## Fe6PtNi in P4/mmm, no. 123, -2.25% biaxial strain in the (110) plane
SCAN results
net spin moment: 2.27 μB per atom

## Ni2PbSb3O8 in Ama2, no. 40
DFT (r2SCAN) results
net spin moment: 0.00 μB per atom